At the mBJ level, F8FeMg2Ni [No. 71] shows a magnetic moment of 0.50 Bohr magnetons per atom.

At the SevenNet-l3i5+D3(BJ) (machine-learned potential) level, a two-dimensional crystal of GaInSe2 [No. 6] (layer number N = 1) shows a cleaving energy of 0.29 J m-2.